## amorphous Al2O3 with 7.2 OH per nm², MoCl5 adsorbed on a full inhibitor layer of acetic acid (bound by AcOH + OH* → C2H3O2* + H2O; 5.4 per nm²), less one molecule per cell,, 1.11 nm² cell
transition-state theory on r²SCAN+rVV10 results
remark: not checked against measurements; one patch of a glass that a learned potential made; the reference layer relaxed to a lower form; the slab has a lower form; with estimated vibrations
Arrhenius activation energy for molecular desorption (400 °C): 1.16 eV
base-10 logarithm of the Arrhenius A factor for non-dissociative desorption in s⁻¹ at 400 °C: 19.4
common logarithm of k_des in s⁻¹ for the molecularly adsorbed species leaving intact at 250 °C: 8.2
common logarithm of k_des in s⁻¹ for the molecularly adsorbed species leaving intact at 400 °C: 10.7
common logarithm of k_des in s⁻¹ for the molecularly adsorbed species leaving intact at 550 °C: 12.3

## Si-I, Sn(Si)–Ga(Si) pair, charge 0, spin 1/2, about C3v symmetry, nucleus: Ga with 3 Si at 2.36 to 2.37 Å and 1 Sn at 2.66 Å, part of the defect, 2.66 Å from the atom with the most spin
PBEsol on HSE06 geometries results
remark: probably depends on the cell's size; the isotropic part lacks core polarization
⁶⁹Ga isotropic hyperfine coupling: 11.1 MHz
anisotropic part (A∥ − a_iso)/2 of the ⁶⁹Ga hyperfine interaction: 24.0 MHz